Calculated properties

compound & space group & system & theory & principal ¹⁷O hyperfine value (smallest in size) [MHz] & principal ¹⁷O hyperfine value (middle in size) [MHz] & principal ¹⁷O hyperfine value (largest in size) [MHz] & core-polarization part of the isotropic ¹⁷O hyperfine coupling [MHz] \\
\hline
quartz (silica) & #154 & pair made of a substitutional C impurity at the Si site and a Cu interstitial defect, charge 0, spin 1/2, about C2 symmetry, nucleus: O with 2 Si at 1.61 Å, 3.14 Å from the atom with the most spin, mean of 2 alike & hybrid DFT (HSE06) & -0.39 & -0.43 & -2.11 & 0.23 \\
monoclinic hafnia & #14 & Hf interstitial, charge +3, spin 1/2, about C1 symmetry, nucleus: O with 4 Hf at 2.03 to 2.29 Å, 4.29 Å from the atom with the most spin & hybrid DFT (HSE06) & 2.09 & 2.51 & -7.53 & 2.00 \\